{"compound": "PbGeSe2", "space_group": "Pmn2_1, orthorhombic", "method": "LDA", "atomic volume [Å3/atom]": 24.8}
{"compound": "C11b WSi2", "method": "PW91", "mean density of states in a window of roughly ±0.2 eV centred on EF [states/eV per atom]": 0.084}
{"compound": "γ-MoC", "system": "(11-20) slab, thickness t = 5.8 Å", "method": "GGA-PBEsol", "remark": "doubtful: it includes the strain energy of another functional's geometry", "E_surf [J m-2]": 3.67}
{"compound": "HgTe", "space_group": "F-43m", "system": "Se substituting for Te, 1 in 16", "method": "GGA-PBEsol", "unit-cell edge length a [Å]": 6.494, "mean distance between the dopant and its 4 nearest neighbours [Å]": 2.694, "per-atom volume change ΔV/V0 [%]": -1.105}